DFT results

compound & case & functional & remark & harmonic vibrational frequency [cm^-1] \\
\hline
α-cristobalite SiO$_{2}$(101) with a single-silanol density of 4.9 nm⁻² & band of the Si-O stretch of O bonded to Hf and Si (mixed with the Hf-O stretch of O bonded to Hf and Si; one mode per cell) at the reacting site after the step O-SiMe3* + HfCl4 → O-HfCl3* + SiMe3Cl (earlier: SiMe3(NMe2) binds at O-H and loses NMe2 as HNMe2), cell area 1.6 nm² & rev-vdW-DF2 & such values missed their lab check in r2SCAN+rVV10; the product may have lower forms & 999 \\